PdNiGeSi (P21), (001) surface, 11.1 Å film | PBEsol | surface energy: 1.14 J/m2
NKN (R3, #146) | PBE | volume: 14.5 Å³/atom
rhombohedral diindium trioxide, neutral oxygen monovacancy, 30-atom supercell, O-rich conditions | PBE+D3 (remark: doubtful: it includes the strain energy of another functional's geometry) | formation energy: 3.57 eV
Y₂Pd₂Pb (P4/mbm, #127) | vdW-DF-cx | formation energy: -0.88 eV/atom
B3PN2, sheet | HSE06@PBE | calculated band gap: 2.96 eV
PdPtSTe (R3m, #160) | r2SCAN | calculated band gap: 0.00 eV
Mo₄S₅SeTe₂ (Cm, #8) | rev-vdW-DF2 | mean electron effective mass: 0.59 m_e
Mg₂CuAuF₆ (Fm3̄m, #225) | r2SCAN (remark: doubtful: the cell and its end members may not have kept one structure) | energy of mixing from MgAuF3 and MgCuF3 in the Pm-3m structure: 3.471 meV/atom
zirconium monosulfide, (110) surface slab, approx. thickness 8 Å, O instead of the outermost S | PBEsol | density of states within about 0.2 eV of the Fermi level: 0.915 states/eV per atom
Hf₂NbN₃(001) (Immm, #71), thickness t = 4.7 Å | PBEsol | mean distance to the nearest neighbour: 2.168 Å | distance between the film's outermost nuclei: 2.994 Å | shortest distance between two atoms: 2.160 Å
RuFe₂Ni₃(110) (P4/mmm, #123), thickness t = 5.3 Å | PBEsol | density of states within about 0.2 eV of the Fermi level: 1.099 states/eV per atom | spin polarisation near the Fermi level: -33.50 % | largest spin moment on one atom: 2.933 μB
V₂Si₃C₅ (P3m1, #156), gallium substitutional on silicon (site 2 of 3), site fraction 1/12 | PBE | substitution energy: 1.57 eV